Computed values

## α-Al2O3, complex formed by a C-for-O substitution and a Cu interstitial (C_{O}–Cu_{i}), charge 0, spin 1/2, about C1 symmetry, nucleus: O with 4 Al at 1.92 to 2.07 Å and 1 Cu at 2.05 Å, 2.05 Å from the atom with the most spin
PBEsol on HSE06 geometries results
¹⁷O hyperfine coupling (Axx + Ayy + Azz)/3: -36.9 MHz
¹⁷O anisotropic HFCC A_aniso (A∥ = A_iso + 2A_aniso): -7.98 MHz
¹⁷O NQCC: 1.72 MHz
Voronoi spin population of the atom: 0.047 electrons

## monoclinic HfO2, complex formed by a C-for-O substitution and a Lu-for-Hf substitution (C_{O}–Lu_{Hf}), charge +2, spin 1/2, on the O site with 3 Hf at a mean 2.08 Å, about C1 symmetry, nucleus: O with 1 C at 1.37 Å, 1 Hf at 2.13 Å and 1 Lu at 2.28 Å, 1.37 Å from the atom with the most spin
r²SCAN on HSE06 geometries results
remark: in a test radical the isotropic part was over 25% off the all-electron value
¹⁷O hyperfine coupling (Axx + Ayy + Azz)/3: -23.3 MHz
¹⁷O anisotropic HFCC A_aniso (A∥ = A_iso + 2A_aniso): -20.3 MHz